Computed values

| crystal | symmetry | system | method | remark | lowest plasmon energy ħω_p (highest-conductivity or averaged polarization) [eV] |
|---|---|---|---|---|---|
| Na3Pt2B | P4/mbm | - | r2SCAN, for the best-conducting or the mean polarisation | above a zero of ε1 at 1.41 eV that is too damped to count | 7.53 |
| Sr₂TaTcO₆ | Fm3̄m, cubic | - | r2SCAN, for the best-conducting or the mean polarisation | - | 1.36 |
| CaMgCu | Pnma, orthorhombic | - | r2SCAN+rVV10, for the best-conducting or the mean polarisation | - | 10.92 |
| Na₂Au | I4/mcm, tetragonal | - | r2SCAN, for the best-conducting or the mean polarisation | - | 7.34 |
| Tl₃Ag₂Te₆ | I4/mmm, tetragonal | wavelength: 633, thickness: 10 | PBEsol, for the best-conducting or the mean polarisation | above a zero of ε1 at 2.30 eV that is too damped to count | 12.22 |
| Sr₂Mg₂Au | Immm, orthorhombic | wavelength: 350, thickness: 10 | PBEsol, for the best-conducting or the mean polarisation | - | 8.56 |
| Li₆Cu₈Al₁₅ | P3̄m1, trigonal | - | r2SCAN, for the best-conducting or the mean polarisation | above a zero of ε1 at 1.12 eV that is too damped to count | 15.70 |
| SrBiI | I4/mmm, tetragonal | - | r2SCAN+rVV10, for the best-conducting or the mean polarisation | - | 2.47 |
| Y₂Os₃Be | P6₃/mmc, hexagonal | - | r2SCAN, for the best-conducting or the mean polarisation | - | 17.22 |
| CaIr₂Si₂ | I4/mmm, tetragonal | - | r2SCAN+rVV10, for the best-conducting or the mean polarisation | above a zero of ε1 at 2.21 eV that is too damped to count | 15.49 |
| Zr₂Se₃ | Immm, orthorhombic | - | r2SCAN+D4, for the best-conducting or the mean polarisation | - | 1.77 |
| Y₄SbTe₃ | Pm3̄m, cubic | - | r2SCAN, for the best-conducting or the mean polarisation | above a zero of ε1 at 1.72 eV that is too damped to count | 15.89 |
| LiGaAl | Cmcm, orthorhombic | wavelength: 250, thickness: 10 | PBE, for the best-conducting or the mean polarisation | - | 13.40 |
| SrHgTl2 | P4/mmm | - | r2SCAN, for the best-conducting or the mean polarisation | - | 9.75 |
| LiCaAg | Pnma, orthorhombic | wavelength: 350, thickness: 10 | PBEsol, for the best-conducting or the mean polarisation | - | 4.54 |
| MoNiSi | Cmcm, orthorhombic | - | r2SCAN, for the best-conducting or the mean polarisation | above a zero of ε1 at 0.64 eV that is too damped to count | 22.40 |
| Ca2Cu6As5 | I4/mmm | - | r2SCAN, for the best-conducting or the mean polarisation | above a zero of ε1 at 1.07 eV that is too damped to count | 15.47 |
| dinickel phosphide | Fm3̄m, cubic | - | r2SCAN, for the best-conducting or the mean polarisation | above a zero of ε1 at 2.13 eV that is too damped to count | 21.64 |
| ZrICl | P3m1, trigonal | - | r2SCAN+rVV10, for the best-conducting or the mean polarisation | - | 2.33 |
| BaIn₂Ga₂ | I4/mmm, tetragonal | wavelength: 633, thickness: 10 | r2SCAN, for the best-conducting or the mean polarisation | - | 11.37 |
| Ca₅Hf₂Ta₂N₈ | P3̄m1, trigonal | - | r2SCAN+rVV10, for the best-conducting or the mean polarisation | above a zero of ε1 at 1.71 eV that is too damped to count | 13.89 |
| Mg₂AgAu | Fm3̄m, cubic | - | r2SCAN, for the best-conducting or the mean polarisation | - | 7.85 |
| SrNiSi | Pnma, orthorhombic | - | r2SCAN+rVV10, for the best-conducting or the mean polarisation | above a zero of ε1 at 0.30 eV that is too damped to count | 3.81 |
| NaNi₂As₂ | I4/mmm, tetragonal | - | r2SCAN, for the best-conducting or the mean polarisation | above a zero of ε1 at 2.93 eV that is too damped to count | 18.35 |